Cl in Cmce (+2.25% uniaxial strain along [100], other dimensions held) was studied in DSH, where its computed minimum direct band gap equals 6.641 eV.
Within vdW-DF-C09, GeBi2Te4 in R-3m (-1% biaxial strain in the (10-10) plane) is found to have a computed minimum direct band gap of 0.354 eV. When unstrained GeBi2Te4 (R-3m) is measured, the band gap is 0.23 eV.
Within WC, Sr2TeSe2 in I4/mmm (at 3 GPa) is found to have a computed minimum direct band gap of 1.504 eV.
Sc2S3 in Fddd (at 0.5 GPa) was studied in DD-r2SCANH, where its computed minimum direct band gap equals 2.249 eV. Experiment gives Sc2S3 (Fddd) at ambient pressure a band gap of 2.78 eV.
Within sX-LDA, wurtzite cadmium sulphide in P63mc (+1.5% shear, axes [0001] and [11-20]) is found to have a computed minimum direct band gap of 1.747 eV. Experimentally, unstrained CdS (hexagonal, P63mc) has a band gap of 2.42 eV.
Within SOGGA11-X, SrCaSCl2 in P2/m is found to have a computed minimum direct band gap of 6.662 eV.
SiSSe in P21/c (under uniaxial strain of -1% in the [001] direction) was studied in GLLB-SC, where its computed minimum direct band gap equals 4.935 eV.
Within B3PW91, BiAs7S12 in Pm (+1.6% biaxial strain in the (010) plane) is found to have a computed minimum direct band gap of 2.143 eV.